PET-OMAD-S (machine-learned potential) gives the (100) facet of ordered Sc0.8Al0.2N (C2/m, #12) (18.2 Å thick film) a γ_surf of 3.42 J/m².
PBE predicts that the (100) surface of HfTiGe2Si2 (C2) (8.8 Å film) has a WF of 4.07 eV.
PET-OMat-S (machine-learned potential) gives a Pb substitutional on Li (Pb_Li) in LiNbO3-type LiTaO3 (1-in-8 replacement) a ΔE_sub of 3.96 eV.
PBE gives Mn3Co3AsSbP (P-6, #174) a magnetic moment per atom of 1.06 μB/atom.
WC predicts that a slab model of the (100) surface of ordered NiGe0.5Si0.5 (≈9-Å-thick layer) has a calculated bandgap energy of 0.00 eV.
r2SCAN+rVV10+SOC predicts that a Pt substitutional on Pd (Pt_Pd) in PdNiSi2 (P2_1/m, #11) (1-in-8 replacement) has an electronic density of states near the Fermi level (within about 0.4 eV) of 0.310 states/eV per atom.
revTPSS predicts that the (0001) surface of β-Ge3N4 (P63/m) (7.8 Å film) has a calculated minimum direct band gap of 0.835 eV.
PET-OMat-S (machine-learned potential) gives ordered Hf0.25Zr0.75N (Pmmm, #47) a formation energy of -1.82 eV/atom.
PET-OMAD-S (machine-learned potential) gives ordered W0.75Mo0.25Te0.25Se1.75 (Pm, #6) (remark: doubtful: it includes the strain energy of another functional's geometry) an enthalpy of mixing ΔH_mix from the Pm end members W3MoTe8 and W3MoSe8 of -5.365 meV per atom.
PBE gives a (001) film of PdAu2 (about 12 Å thick, with Li for the outermost Au) a mean nearest-neighbor separation of 2.656 angstrom, an out-of-plane distance between the outermost atoms of 8.979 angstrom and a distance from a substituent to the closest unsubstituted atom of the slab of 2.557 angstrom.
PBE predicts that Zn5S2Se2Te (I-4m2) has an average volume per atom of 23.3 Å3/atom.
PW91 gives a neutral B vacancy (site 1 of 3) in AlB5N6 (R3) (48-atom cell) a calculated max. energy gap near E_F of 4.669 eV and a calculated E_gap (HOMO-LUMO) of 0.000 eV.
CHGNet 0.3.0+D3(BJ) (machine-learned potential) gives a two-dimensional structure of GeSSe (P3m1, #156) (number of layers: 2) a cleavage energy E_cl of 0.42 J/m².
PBEsol predicts that a neutral Se vacancy (V_Se) in a sheet of ordered GeS0.5Se0.5 (pure-element reservoirs, 32-atom supercell) (remark: doubtful) has an E_f of 2.02 eV.
SCAN gives the (11-20) facet of ordered Cd0.5Mg0.5S (P3m1, #156) (8.2 Å thick film) a valence band maximum below the vacuum level of 6.66 eV.
PW91 gives a neutral K vacancy (10-fold site) in K4ZnAs2 (R-3m) (28-atom cell) a largest atomic spin magnetic moment of 0.127 μ_B.
PBE gives the (100) facet of ordered Ga0.25Al0.75N (Pmn2_1, #31) (7.8 Å thick film) a valence band maximum below the vacuum level of 5.73 eV.
PBE gives the (001) facet of K2SnTe3 (Cmce, #64) (13.3 Å thick film) a mean nearest-neighbor separation of 3.039 angstrom, a slab thickness between the outermost nuclei of 12.05 angstrom and a minimum atomic pair distance r_min of 2.743 angstrom.
rev-vdW-DF2 predicts that ordered SnS0.5Se1.5 (Pc, #7) has a formation energy of -0.38 eV/atom.
LDA gives neutral Al on the Li site (Al_Li) in LiPtAl2 (Fm-3m, #225) (pure-element reservoirs, 32-atom supercell) (remark: doubtful: it includes the strain energy of another functional's geometry) an E_f of 1.87 eV.
PBEsol predicts that the (10-10) surface of BiPd (P63/mmc) (11.1 Å film) has a calculated bandgap energy of 0.00 eV. As measured, bulk BiPd (orthorhombic, Cmc21) has a band gap of 0 eV (a metal, no gap).
HSE06@PBE predicts that the (11-20) facet of Ca2NCl (P-3m1, #164) (7.2 Å thick film) has a valence band maximum below the vacuum level of 3.31 eV.
PBE gives TaW2MoSe8 (Pmm2, #25) an electronic density of states near the Fermi level (within about 0.4 eV) of 0.253 states/eV per atom.
HSE06@PBE gives neutral interstitial H (H_i) in ordered BaI0.25Cl1.75 (Pm, #6) (simulation box of 24 atoms) (remark: doubtful: differences from other cells or methods may come from unequal k-meshes, smearings or other settings) a largest atomic spin magnetic moment of 0.212 μ_B.
PBE gives neutral Ga on the As site (Ga_As) (next to 4 In) in In2GaAsSb2 (Pm, #6) (simulation box of 24 atoms) a mean outward NN displacement Δr around the defect of -0.010 angstrom and a maximum host-atom displacement of 0.071 angstrom.
PBE+SOC gives HfZr3CN3 (Amm2, #38) (remark: doubtful: it includes the strain energy of another functional's geometry) an enthalpy of mixing ΔH_mix from the Cmmm end members Hf4CN3 and Zr4CN3 of -5.195 meV per atom.
r2SCAN predicts that Lu6AlGaO12 (R-3) has a C33 of 235.8 GPa, a C44 of 72.96 GPa, a highest Gamma-point phonon wavenumber of the calculated cell of 653.5 cm^-1, an enthalpy of mixing ΔH_mix from the R-3 end members Lu3AlO6 and Lu3GaO6 of -4.396 meV per atom, a ν_H of 0.309 and a longitudinal wave velocity of the polycrystalline aggregate of 5.604 km/s.
HSE06@PBE predicts that the (001) surface of ZrGeO4 (I41/a) (10.5 Å film) has a valence band maximum below the vacuum level of 8.84 eV.
optB86b-vdW gives the (100) surface of Co2ZrSi2 (I4/mmm) (3.7 Å film) an electronic density of states near the Fermi level (within about 0.2 eV) of 0.882 states/eV per atom.
PBE+D3(BJ) gives TaMoSe4 (Cm) an a-axis lattice constant of 12.55 angstrom, a cell length b of 3.359 angstrom, a c of 5.830 angstrom, a mass density of 8.102 g/cm³, a mean nearest-neighbor separation of 2.551 angstrom and a cell angle beta (conventional cell) of 98.76 degrees.
MACE-MPA-0 (machine-learned potential) predicts that Cd substituting for Ga in Cu2InGaSe4 (I-4) (1 in 4) has a ΔE_sub of 0.31 eV.
WC gives a F substitutional on O (F_O) (next to 2 Hf and 1 Sn) in HfSnO4 (Cmmm, #65) (biaxial ε_∥ = +3% on (001) ≡ {001}_tet, 12.5% F) a calculated max. energy gap near E_F of 1.468 eV and a calculated E_gap (HOMO-LUMO) of 0.000 eV.